First-principles data

- amorphous In-Zn mixed oxide with a molar In-to-Zn ratio of 5:1, O atom (bonded to 1 In and 2 Zn at 1.93 to 2.07 Å), pristine, quenched model 2: r2SCAN with semicore states (remark: such values missed their lab check; a learned potential made the glass) oxygen-17 quadrupolar coupling C_Q 3.46 MHz